{"compound": "model of the nitrided Si(001)–SiO2 interface", "system": "added O atom (bonded to 2 Si at 1.62 to 1.64 Å with an angle of 155°; 0.9 Å into the Si from the interface) at a regular Si-Si bond with added O (charge 0; 1.1 Å into the Si from the interface) in a stack", "method": "hybrid DFT (HSE06)", "remark": "one small model of the interface", "ground-state intrinsic atomic orbital (IAO) charge on the oxygen atom [e]": -0.91}
{"compound": "HfO2/SiO2/Si(110)", "system": "O atom (bonded to 4 Hf at 2.11 to 2.35 Å; 2.1 Å from the defect's centre; 1.6 Å into the amorphous HfO2 from the SiO2/HfO2 interface nearest the channel's upper face) at an O vacancy (charge 0; 3.5 Å into the amorphous HfO2 from the SiO2/HfO2 interface nearest the channel's upper face) in a stack", "method": "hybrid DFT (HSE06)", "remark": "one small model of the interface", "ground-state intrinsic atomic orbital (IAO) charge on the oxygen atom [e]": -0.82}
{"compound": "SiO2 (nitrided) on SiC (4H polytype, polar planes)", "system": "O atom (bonded to 2 Si at 1.59 to 1.61 Å with an angle of 138°; 4.2 Å from the defect's centre; 3.0 Å into the amorphous SiO2 from the interface at the Si face (0001) of 4H-SiC) at interstitial H (charge +1; 1.4 Å into the amorphous SiO2 from the interface at the Si face (0001) of 4H-SiC) in a stack", "method": "hybrid DFT (HSE06)", "remark": "one small model of the interface", "ground-state intrinsic atomic orbital (IAO) charge on the oxygen atom [e]": -0.92}
{"compound": "(100)-oriented orthorhombic Hf0.5Zr0.5O2 on amorphous SiO2", "system": "O atom (bonded to 1 Si at 1.62 Å, 1 Hf at 2.07 Å and 1 Zr at 2.45 Å; 3.1 Å from the defect's centre; 0.1 Å into the orthorhombic Hf0.5Zr0.5O2 from the interface) at an O vacancy with added F (charge -1; 0.7 Å into the orthorhombic Hf0.5Zr0.5O2 from the interface) in a stack", "method": "hybrid DFT (HSE06)", "remark": "one small model of the interface; the alloy is an ordered stand-in", "ground-state intrinsic atomic orbital (IAO) charge on the oxygen atom [e]": -0.87}